Simulation summary

Crystal; Symmetry; Case; Method; Result
cubic diamond (C); -; carbon vacancy (VC), charge +1, spin 1/2, about C2v symmetry, nucleus: C with 4 C at 1.50 to 1.56 Å, 1.5 Å from the atom with the most spin, mean of 4 alike; DD-PBE0 on HSE06 geometries; "isotropic ¹³C hyperfine coupling a -14.2 MHz; axial ¹³C hyperfine coupling b (A∥ = a + 2b) 1.20 MHz; net spin on the atom (in its Voronoi cell) -0.001 electrons"
4H-SiC; P63mc; B on Si's site next to interstitial O, 4H polytype, charge 0, spin 1/2, on the hexagonal site of Si, about C1 symmetry, nucleus: C with 4 Si at 1.87 to 1.89 Å, 2.83 Å from the atom with the most spin, mean of 2 alike; HSE; "isotropic ¹³C hyperfine coupling a 25.9 MHz; axial ¹³C hyperfine coupling b (A∥ = a + 2b) 4.48 MHz; net spin on the atom (in its Voronoi cell) 0.043 electrons; net s spin on the atom (in its PAW sphere) 0.004 electrons; net p spin on the atom (in its PAW sphere) 0.022 electrons"